DFT results

Calculations on one Ar atom in SiO₂ (amorphous, ordinary density, from bond switching) (at the migration bottleneck of one glass model, inside a ring with 7 Si and 7 O members, centred 2.33 Å from the nearest atom before gas insertion, tightest contact 2.58 Å from guest Ar to host O) with PBE0-D3(BJ) on r²SCAN+rVV10 geometries (remark: the same calculation in r2SCAN+rVV10 missed its lab check on average over such films; the glass is a bond-switching model) yield an energy barrier for permeation from the gas phase to the highest saddle point on the most favourable path through the glass of 0.94 eV and an E_a for diffusion (highest transition state on the easiest route through the glass vs. the most stable site) of 1.13 eV. With B3LYP-D4/C-PCM, we obtain for the aqueous cleavage of the Si-Si bond of SiH(OSiH3)2-SiH3 (a cluster model of silicon's native oxide) by HF (1 M etchant, 3 more waters treated explicitly, associative channel) (remark: this method missed its lab check) a free energy rise between the two structures that determine the ωB97M-V barrier (25 °C) of 112.0 kJ/mol. Calculations on 4H-silver (r2SCAN-relaxed structure) with LAK yield a ballistic-limit conductance per cross-sectional area, current crossing the (0001) plane of 0.855 ×10¹⁵ S/m², a ballistic-limit conductance per cross-sectional area, current crossing the (10-10) plane of 0.860 ×10¹⁵ S/m², a ballistic-limit conductance per cross-sectional area, current crossing the (11-20) plane of 0.912 ×10¹⁵ S/m² and a ballistic-limit conductance per cross-sectional area, current crossing the (10-11) plane of 0.862 ×10¹⁵ S/m². Calculations on a surface Hf atom (bonded to 6 O, and to C of the adsorbate; 1.9 Å below the adsorbate-free surface's top heavy atom) beside intact adsorbed GaEt3 on hydroxylated monoclinic HfO₂ (-111) facet with 2.3 terminal OH and 2.3 μ-OH groups per nm² (coverage 0.76 × 10¹⁴ cm⁻²) with r²SCAN+rVV10 yield a min. Hf-O bond distance of 2.01 Å, a max. Hf-O bond distance of 2.24 Å and a bond length between surface Hf and adsorbate C of 2.90 Å. With binary-encounter-Bethe (BEB) theory on Hartree-Fock orbitals with an ωB97M-V threshold, we obtain for gaseous SiHClBr2 (name: dibromochlorosilane) (remark: not checked against measurements) a total electron-impact ionization cross section at 12 eV of 0.163 Å², a total electron-impact ionization cross section at 15 eV of 1.85 Å², a total electron-impact ionization cross section at 20 eV of 5.39 Å², a total electron-impact ionization cross section at 30 eV of 9.86 Å², a total electron-impact ionization cross section at 50 eV of 13.1 Å² and a total electron-impact ionization cross section at 70 eV of 13.5 Å². Calculations on a shorted capacitor of wurtzite Zn0.67Mg0.33O (0001) between Ir(111) electrodes (8 cation planes thick, ordered alloy with zigzag chains of the rarer cation, fcc Ir strained to fit the film, abrupt single-domain model) with r²SCAN+rVV10 (remark: not checked against measurements; a band edge is near the Fermi level in r2SCAN+rVV10, so carriers may spill into the film) yield an out-of-plane polarisation at the film centre normalised to the bulk value of 103 %. With PBEsol on rescaled r²SCAN geometries, we obtain for H trapped at a vacancy of C in Ti2CN (I41/amd) (remark: not checked against measurements; the lone vacancy reconstructs, with one N atom moved from its own site to a site of C) a log₁₀(N_vac/N_host) for a trapped H fraction of 0.5 at T = 100 °C of -30.1, a log₁₀(N_vac/N_host) for a trapped H fraction of 0.5 at T = 400 °C of -16.7 and a log₁₀(N_vac/N_host) for a trapped H fraction of 0.5 at T = 800 °C of -10.6. Calculations on Zr5RuSb3 (P63/mcm) with r2SCAN meta-GGA yield a lattice constant a of 8.692 Å and a c-axis length of 5.869 Å. With PBEsol ΔSCF on r²SCAN+rVV10 geometries, we obtain for a C atom (bonded to 3 H and C; C-C 1.53 Å; 0.3 Å below the adsorbate-free surface's top heavy atom) of intact adsorbed GaEt3 on bare amorphous InGaZnO₄ substrate (coverage 0.86 × 10¹⁴ cm⁻²) (remark: its lab check passed, but had no case like this; one small patch, and a learned potential made the glass; partly dissociated, with a bond stretched by over 18%; at best metastable, as a reacted form is lower) a C 1s BE (vs. E_vac of the adsorbate-free surface, one-point calibration to experiment) of 290.16 eV. With rev-vdW-DF2, we obtain for the reaction WO((CH3)3CN)* → WO* + (CH3)3CN* on W(110) (remark: this method puts whole depositions too far uphill) a reaction energy E_rxn, non-interacting separate adsorbates of 0.02 eV. Calculations on an S atom (bonded to C, and to Ir of the surface) of intact adsorbed COS on Ir(111), with a quarter layer of O in fcc hollows (2×2) (coverage 0.98 per nm²) with r²SCAN+rVV10 (remark: at best metastable, as a reacted form is lower) yield a d(S–C) of 1.77 Å, a S(adsorbate)-Ir(surface) bond distance of 2.29 Å and a vertical distance above the highest heavy atom of the adsorbate-free surface of 1.1 Å. Calculations on the gas-phase silylation WH2Cp2 + Si2H6 → WH(SiH3)Cp2 + SiH4 with transition-state theory with Eckart tunneling on PW6B95-D3(BJ)//ωB97X-D3(BJ) (remark: not checked against measurements; a lower saddle may exist) yield a log10 of the high-pressure-limit rate constant (cm³ molecule⁻¹ s⁻¹) at 100 °C of -37.9, a log10 of the high-pressure-limit rate constant (cm³ molecule⁻¹ s⁻¹) at 200 °C of -32.9, a log10 of the high-pressure-limit rate constant (cm³ molecule⁻¹ s⁻¹) at 300 °C of -29.6 and a log10 of the high-pressure-limit rate constant (cm³ molecule⁻¹ s⁻¹) at 400 °C of -27.3. Calculations on gaseous CF2Br2⁻ (doublet, anion of: dibromodifluoromethane) with ωB97X-D3(BJ) yield a C partial atomic charge (Hirshfeld) of 0.03 e, a q_Hirshfeld per F atom of -0.11 e, a lowest Hirshfeld partial charge on any Br atom of -0.56 e, a most positive Hirshfeld charge on a single Br atom of -0.25 e, a C Hirshfeld spin population of 0.41 and a per-atom F Hirshfeld spin population of 0.03. With ωB97X-D3(BJ), we obtain for gaseous GaH3(NMe3)⁻ (doublet, in loosely held pieces, anion of: trihydrido(trimethylamine)gallium) (remark: the ion is at best metastable) an E_ZPE of 3.770 eV. Calculations on V_O near the interfaces of a Hf₀.₅Zr₀.₅O₂/SiO₂ bilayer on Si(001) (0.9 Å into the amorphous Hf0.5Zr0.5O2 from interface 3, the second interface of SiO2 with Hf0.5Zr0.5O2, at a site bonded to 1 Si + 2 Zr) with HISS (remark: one site in one model; one charge is only metastable; the glass itself may hold the carrier; includes a wider rearrangement of the stack; not converged with the cell's size; a lower structure may be missing; the same calculation in HSE06 missed its lab check) yield an ε(+2/+1) − E_VBM, Si of 1.80 eV. With B2GP-PLYP-D3(BJ)//ωB97X-D3(BJ), we obtain for dissociative electron attachment to gas-phase Si(CF₃)Cl₃ yielding Cl⁻ and Si(CF₃)Cl₂ (remark: not checked against measurements) a minimum energy thermochemically required for the reaction at 0 K of 1.16 eV. Calculations on SiHBr₃ on a C54 TiSi₂(131) surface terminated by both Si and Ti atoms (indexed with a < b < c) with rev-vdW-DF2 (remark: this method missed its lab check on binding energies; some starts fell apart, so it may be short-lived) yield a harmonic ΔG_ads at 200 °C, 10 Pa of 0.02 eV, a harmonic ΔG_ads at 300 °C, 10 Pa of 0.27 eV and a harmonic ΔG_ads at 400 °C, 10 Pa of 0.52 eV. Calculations on C on B's site beside a vacancy of N in free-standing monolayer h-BN with HSE06 hybrid DFT (remark: such sites, shapes and spins missed their lab check) yield a total spin magnetization for charge state 0 of 0.0 μB, a d_min(C–N) in charge state 0 of 1.38 Å, a Q_B(C) at q = 0 of 0.85 e, a total spin magnetization for charge state -1 of 1 μB, a d_min(C–N) in charge state -1 of 1.36 Å and a Q_B(C) at q = -1 of 0.26 e. Calculations on the reaction Ru(EtCp)2 → C14H17Ru* + H* (by C-H scission, on the surface's metal atoms; Ru(EtCp)2 = bis(ethylcyclopentadienyl)ruthenium) at a full inhibitor layer of hexanethiol (bound by HexSH → C6H13S* + ½ H2; 5.6 per nm²), less one molecule per cell, on bare TiN(100) slab (at a gas pressure of 10 Pa, in a 1.78 nm² simulation cell) with transition-state theory on r²SCAN+rVV10 (remark: not checked against measurements; from a constrained structure, not a true saddle; the final products' energy is unknown; with estimated vibrations) yield a log10 of net reaction events per site per second at 150 °C, disregarding competing reactions of -31.2, a log10 of net reaction events per site per second at 250 °C, disregarding competing reactions of -25.4 and a log10 of net reaction events per site per second at 350 °C, disregarding competing reactions of -21.4. Calculations on the gas-phase reaction Al(CH3)3 + Si(OH)3(Si(OH)3) → Al(Si(OH)3)(CH3)2 + Si(OH)3(CH3) (second reactant: a molecular model of an oxygen vacancy, which is an Si-Si bond; surface modeled: silica) with ωB97X-D3(BJ) (remark: another of the model's groups binds in the highest saddle, which may lie too low) yield a singlet TS entropy with respect to the isolated reactants (step 1 of 2, 298 K, 1 bar) of -235.3 J/(mol K) and a zero-point part of the activation enthalpy with respect to the separated reactants in step 1 of the 2-step singlet mechanism of 15.3 kJ/mol. With r2SCAN meta-GGA, we obtain for an O atom (bonded to 3 In; 3.89 Å from the defect) at an O vacancy holding one H (charge -1; as H on metal; the missing O was bonded to 1 In, 1 Ga and 1 Zn; nearest metals Ga at 1.8 Å, Zn at 2.0 Å, In at 2.5 Å, Zn at 3.0 Å and Zn at 3.3 Å) in amorphous In-Ga-Zn oxide (In:Ga:Zn = 2:1:2) (remark: not checked against measurements; a learned potential made the glass; it may ionize in a larger cell; metals trap two of the electrons, and in HSE06 such forms are almost never as stable as charge +1; includes a lasting rearrangement of the glass; without the cell's charged background, about 0.2 eV higher per unit of positive charge; with the core hole its sign may differ) an O 1s XPS binding energy shift (initial-state approximation) referenced to the mean of all O sites in the defect-free film of -0.53 eV and a change in the atom's initial-state O 1s binding energy on introducing the defect of 0.17 eV. With transition-state theory on rev-vdW-DF2//r²SCAN+rVV10, we obtain for the etch step *MoF + *F → MoF2(g) (the Mo is an adatom, and takes F from the terrace) on Mo(110) whose terrace holds 0.9 F atoms per nm² (1.12 nm^2 surface supercell) (remark: not checked against measurements; a higher saddle may lie on the way; the products lie above the transition state) a log10(k [s⁻¹]) of the activated step at 25 °C of 2.6, a log10(k [s⁻¹]) of the activated step at 250 °C of 7.0 and a log10(k [s⁻¹]) of the activated step at 600 °C of 9.4. With r²SCAN-D4//ωB97X-D3(BJ), we obtain for the gas-phase dissociative ionization e⁻ + Zr(CF3)(OMe)3 → Zr(OMe)3⁺ + CF3 + 2 e⁻ (remark: not checked against measurements) a minimum energy thermochemically required for the reaction at 0 K of 8.89 eV. Calculations on Sb on Ga's site in alpha-Ga2O3 (R-3c) (charge +2, no free-carrier scattering, 1e20 defects/cm³, averaged over directions) with r²SCAN + T-matrix and Boltzmann transport (remark: this method missed its lab check on dopants that give free carriers; the defect's scattering is probably a little low) yield a lattice thermal conductivity κ_L at 300 K for a boundary mean free path of 20 nm of 5.62 W/(m K), a lattice thermal conductivity κ_L at 300 K for a boundary mean free path of 100 nm of 8.64 W/(m K) and a lattice thermal conductivity κ_L at 300 K for a boundary mean free path of 1000 nm of 12.8 W/(m K).